Simulation summary

Calculations on a Ga atom (bonded to 4 O at 1.82 to 1.88 Å) in non-crystalline InGaZnO4 (non-defective cell, melt-quench realization 2) with DFT (r2SCAN) (remark: such values missed their lab check; a learned potential made the glass) yield a ⁷¹Ga quadrupole coupling constant (C_Q) of 16.0 MHz and an electric field gradient asymmetry parameter of 0.73.